Computed values

formula, space group, system, method, electron work function [eV]
La5ScZn4, -, "(110)-cut slab, thickness of about 8 Å, with substitution of the outermost Zn by Cd", HSE06, 3.36
CrIr2, Cmcm, "(001) facet, 8.5 Å slab", HSE06, 5.26